Simulation summary

[r²SCAN] TiSrN₂ (space group P4/nmm): shear modulus = 56 GPa, Young's modulus = 147 GPa